{"compound": "Bi3Sr7O2", "space_group": "I4/mmm", "system": "neutral Bi-on-Sr antisite (site 3 of 3), 24-atom cell, from the pure elements", "method": "hybrid DFT (HSE06)", "remark": "doubtful: it includes the strain energy of another functional's geometry", "E_form [eV]": 1.90}
{"compound": "IrTiSc", "space_group": "P31m", "system": "neutral Ir vacancy (9-fold site), 27-atom cell, from the pure elements", "method": "DFT (LDA)", "E_form [eV]": 4.29}
{"compound": "SnAgNb4C2", "space_group": "P-6m2", "system": "neutral Sn self-interstitial, 32-atom cell, from the pure elements", "method": "MACE-MPA-0 (machine-learned potential)", "E_form [eV]": 0.49}
{"compound": "PtLa4", "space_group": "I4/m", "system": "neutral La vacancy, 25-atom cell, Pt-rich", "method": "hybrid DFT (HSE06)", "remark": "doubtful: it includes the strain energy of another functional's geometry", "E_form [eV]": 0.27}
{"compound": "InBPAs", "space_group": "Pmm2", "system": "neutral B vacancy, 32-atom cell, from the pure elements", "method": "DFT (r2SCAN)", "E_form [eV]": 0.14}
{"compound": "Hf2Ti5C2N5", "space_group": "P-1", "system": "neutral N vacancy (next to 3 Hf and 3 Ti), 28-atom cell, from the pure elements", "method": "DFT-PBEsol", "E_form [eV]": 3.01}
{"compound": "ordered Cd0.2Hg0.2Zn0.6Te", "space_group": "P1", "system": "neutral Te self-interstitial, 30-atom cell, from the pure elements", "method": "DFT-PBEsol", "E_form [eV]": 1.90}
{"compound": "Pd12Sc3Sb", "space_group": "P4/mmm", "system": "neutral interstitial C, 32-atom cell, from the pure elements", "method": "r²SCAN+D3(BJ)-ATM", "E_form [eV]": 1.73}
{"compound": "InBi4Se7", "space_group": "P-3m1", "system": "neutral Se vacancy (site 3 of 4), 36-atom cell, from the pure elements", "method": "SevenNet-0 (machine-learned potential)", "remark": "doubtful: it includes the strain energy of another functional's geometry", "E_form [eV]": 1.44}
{"compound": "PtSn3S6Se2", "space_group": "P3m1", "system": "neutral Pt-on-S antisite (site 2 of 6), 36-atom cell, from the pure elements", "method": "HSE06+D3(BJ)", "remark": "doubtful: it includes the strain energy of another functional's geometry", "E_form [eV]": 1.50}
{"compound": "GaPt2Fe", "space_group": "I4/mmm", "system": "neutral Ga-on-Fe antisite, 32-atom cell, from the pure elements", "method": "PET-OMat-S (machine-learned potential)", "E_form [eV]": -0.42}
{"compound": "CuNi2Co", "space_group": "P4/mmm", "system": "neutral Co vacancy, 32-atom cell, from the pure elements", "method": "MACE-MPA-0 (machine-learned potential)", "E_form [eV]": 1.69}
{"compound": "AlAuS2", "space_group": "P2/c", "system": "neutral Al-on-Au antisite, 32-atom cell, from the pure elements", "method": "SevenNet-l3i5 (machine-learned potential)", "E_form [eV]": -0.28}
{"compound": "Ga6CoLa", "space_group": "P4/mmm", "system": "neutral Ga vacancy (next to 2 Co and 3 Ga), 32-atom cell, from the pure elements", "method": "DFT-PBEsol", "E_form [eV]": 1.60}
{"compound": "Ti5In", "space_group": "P-62m", "system": "neutral In-on-Ti antisite (next to 2 In and 10 Ti), 36-atom cell, In-rich", "method": "hybrid DFT (HSE06)", "remark": "doubtful: it includes the strain energy of another functional's geometry", "E_form [eV]": -0.47}
{"compound": "Zn2Cu3Ta", "space_group": "P4/mmm", "system": "neutral Zn-on-Cu antisite (13-fold site), 24-atom cell, from the pure elements", "method": "MACE-MPA-0 (machine-learned potential)", "E_form [eV]": 0.01}
{"compound": "K3CuC4N4", "space_group": "R3c", "system": "neutral N vacancy (site 1 of 2), 24-atom cell, from the pure elements", "method": "MS0", "remark": "doubtful: it includes the strain energy of another functional's geometry", "E_form [eV]": 5.71}
{"compound": "In3AuSr2", "space_group": "Cm", "system": "neutral Au vacancy, 24-atom cell, from the pure elements", "method": "hybrid DFT (HSE06)", "remark": "doubtful: it includes the strain energy of another functional's geometry", "E_form [eV]": 1.72}
{"compound": "AlCu2Ti", "space_group": "P2/m", "system": "neutral Al-on-Cu antisite (next to 4 Al, 6 Cu and 2 Ti), 36-atom cell, from the pure elements", "method": "hybrid DFT (HSE06)", "remark": "doubtful: it includes the strain energy of another functional's geometry", "E_form [eV]": -0.49}
{"compound": "MoTa2Ge2Si4", "space_group": "C2", "system": "neutral Si vacancy (next to 2 Ge, 3 Mo, 3 Si and 2 Ta), 27-atom cell, from the pure elements", "method": "rev-vdW-DF2", "remark": "doubtful: it includes the strain energy of another functional's geometry", "E_form [eV]": 1.39}
{"compound": "ScY3O", "space_group": "Pm-3m", "system": "neutral Sc vacancy, 35-atom cell, from the pure elements", "method": "DFT (r2SCAN)", "E_form [eV]": 1.53}
{"compound": "Ni4IrNb", "space_group": "F-43m", "system": "neutral Ir-on-Nb antisite, 24-atom cell, from the pure elements", "method": "hybrid DFT (HSE06)", "remark": "doubtful: it includes the strain energy of another functional's geometry", "E_form [eV]": -0.34}
{"compound": "Zn3CdMg3O7", "space_group": "Cm", "system": "neutral Zn vacancy (site 1 of 3), 28-atom cell, from the pure elements", "method": "SevenNet-0 (machine-learned potential)", "E_form [eV]": 5.60}
{"compound": "PdRh6Ru", "space_group": "P4/mmm", "system": "neutral Rh vacancy (next to 2 Pd, 8 Rh and 2 Ru), 32-atom cell, from the pure elements", "method": "MACE-MPA-0 (machine-learned potential)", "E_form [eV]": 1.78}
{"compound": "hexagonal Ge2Bi2Te5", "system": "neutral interstitial Li, 36-atom cell, from the pure elements", "method": "DFT (LDA)", "remark": "doubtful: it includes the strain energy of another functional's geometry", "E_form [eV]": -1.18}
{"compound": "K2HgSnSe4", "space_group": "I-42m", "system": "neutral K vacancy, 32-atom cell, from the pure elements", "method": "DFT (r2SCAN)", "E_form [eV]": 3.48}
{"compound": "AuLaOS", "space_group": "Cmme", "system": "neutral O vacancy, 32-atom cell, from the pure elements", "method": "DFT-PBEsol", "E_form [eV]": 6.03}
{"compound": "In3Ga2P5", "space_group": "C2", "system": "neutral Ga-on-P antisite (site 3 of 3), 30-atom cell, from the pure elements", "method": "r²SCAN+D3(BJ)-ATM", "E_form [eV]": 2.74}
{"compound": "ordered Mg0.75Cd0.125Zn0.125O", "space_group": "C2/m", "system": "neutral O vacancy (site 3 of 4), 32-atom cell, from the pure elements", "method": "DFT-PBEsol", "E_form [eV]": 4.33}
{"compound": "GaFeCaO4", "space_group": "Cmcm", "system": "neutral interstitial Li, 28-atom cell, from the pure elements", "method": "DFT-PBEsol", "E_form [eV]": -1.04}
{"compound": "SnNb2Ti", "space_group": "P4_2/mmc", "system": "neutral Sn vacancy, 32-atom cell, from the pure elements", "method": "r²SCAN+SOC", "remark": "doubtful: it includes the strain energy of another functional's geometry", "E_form [eV]": 4.41}
{"compound": "Cr2PbK2O8", "space_group": "R-3m", "system": "neutral Cr vacancy, 26-atom cell, from the pure elements", "method": "DFT (LDA)", "remark": "doubtful: it includes the strain energy of another functional's geometry", "E_form [eV]": 10.83}